| Formula | Space group | Case | Method | Result |
|---|---|---|---|---|
| orthorhombic TaTi₂CrC₄ | Cmmm, no. 65 | - | GGA-PBE | maximum first-shell Cr–neighbour separation r_max 2.127 Å |
| CrSBr | Pmmn | - | rev-vdW-DF2 | maximum first-shell Cr–neighbour separation r_max 2.507 Å |
| monoclinic TiCrCN | Cm, no. 8 | +2% biaxial strain in the (001) plane | GGA-PBEsol | maximum first-shell Cr–neighbour separation r_max 2.119 Å; out-of-plane strain normal to (001) -1.133 % |
| CrBr2 | P-1 | - | PBE+D3(BJ) | maximum first-shell Cr–neighbour separation r_max 2.526 Å |